DFT results

crystal & system & functional & remark & result \\
\hline
O$_{3}$ adsorbed on Ru(0001) precovered with trimethylenemethane at 2.9 per nm² & 1.02 nm² cell, tmm: trimethylenemethane & RPBE//rev-vdW-DF2 & the same calculation in rev-vdW-DF2 missed its lab check on clean surfaces; the program warned about an electronic state; includes a transfer of charge that depends on the cell, and is probably overstated; an adsorbed state may be short-lived; only a state on top of the layer, and a chemisorbed one may have been missed; it may split as it lands & E$_{ads}$ (negative if bound) -0.36 eV \\
S replacing Ti at the N-terminated wurtzite AlN(000$\bar{1}$)/C54 TiSi$_{2}$(001) coincidence interface & a single solute atom per 0.79 nm², 4:9 in-plane cell ratio, misoriented by 0.1°, AlN strained 2.5%/1.9%, shortest axis taken as a and longest as c & DFT (r2SCAN) & not checked against measurements; an idealized interface, with no sites tried inside the AlN; the solute relaxes over 1 Å off that site & min E$_{seg}$ vs. substitutional solute in bulk TiSi$_{2}$ (E$_{seg}$ < 0: segregation favored) -2.44 eV \\
t-HfO$_{2}$:Ba (P42/nmc) with 6.25% Ba on the cation sublattice and 3.12% charge-compensating V_O on the O sublattice & epitaxially strained to the (111) plane of the polar phase at 0% biaxial strain, in its own lowest-energy orientation, single Hf$_{30}$Ba$_{2}$O$_{62}$ SQS & r²SCAN+rVV10 & the tetragonal cell is distorted, and is tetragonal only on average & mass per unit volume 10.128 g/cc; effective frequency of the polar lattice vibrations 251 cm⁻¹ \\
Co(CO)$_{2}$* → Co(CO)* + CO* on the (110) face of CoAl, Al/Co-terminated, with 6.6 CO nm⁻² preadsorbed & slab cell with a surface area of 0.91 nm² & r²SCAN+rVV10//rev-vdW-DF2 & the same calculation in rev-vdW-DF2 missed its lab check on clean surfaces' barriers; the energy of spin polarization is rev-vdW-DF2's; the program warned about an electronic state; the layer rearranges into a higher form than its reference, and a lower one may exist; the slab's lower magnetic state isn't used & forward barrier E$_{a}$,fwd, referenced to the adsorbed reactant 1.06 eV \\
a single Mo adatom on Rh(111) with a quarter monolayer of N & - & DFT (PBEsol) & not checked against measurements; the search for paths was incomplete; the added element's arrangement is assumed & lowest hopping diffusion barrier 1.062 eV \\
lone cadmium atom on a free-standing one-layer InSe membrane with one missing Se atom in the top face & transition state for permeation through the layer & r²SCAN+rVV10 & - & vertical displacement from the sheet midplane, upward positive -3.58 angstrom; net Bader charge of Cd 0.73 e; Hirshfeld spin moment of Cd 0.00 μB; spin moment of the whole cell (N↑ − N↓) 0.0 μB; minimum Cd–Se distance 2.50 angstrom; minimum Cd–In distance 3.05 angstrom \\
a free-standing (001) film of 6 cation layers cut from polar orthorhombic (Pca21) Hf0.5Zr0.5O2 & polar axis c, Hf and Zr in alternate planes, 1×2 cell, with 2 × (OH⁻ added on the positive face and H⁺ added on the negative face), doped with 1 Ce for Hf per 53 Å² cell, dopants in the middle layers & r²SCAN on r²SCAN+rVV10 geometries & not checked against measurements & energy of solution per Ce ion, fluorite CeO$_{2}$ taken up, monoclinic HfO$_{2}$ given off 0.513 eV per Ce \\
α-cristobalite SiO$_{2}$(101) (4.9 F/nm²) with 0.6 HF/nm² added & recoil ejection of H from the surface, T = 0 K, cell area A = 1.63 nm², E$_{recoil}$ = 6.58 eV, outward and ⊥ surface, outermost H bound to 1 surface O, single trajectory & r²SCAN molecular dynamics & - & ΔPE at 1.6 fs 1.87 eV; ΔPE at 3.65 fs 4.08 eV; ΔPE at 6.97 fs 5.02 eV; ΔPE at 11.71 fs 5.40 eV; ΔPE at 17.71 fs 5.58 eV \\